First-principles data

We ran DFT-r2SCAN on a Mo dopant on a Cr site (Mo_Cr) (site 5 of 5) in Cr5Ta3N4 (P4mm, #99) (20% Mo) (remark: doubtful) and found that its a is 3.015 Å, its unit cell dimension c is 14.84 Å, its mean separation between the doped site and its nearest neighbour (NN) is 2.222 Å and its relative change in mean atomic volume is 2.606 %.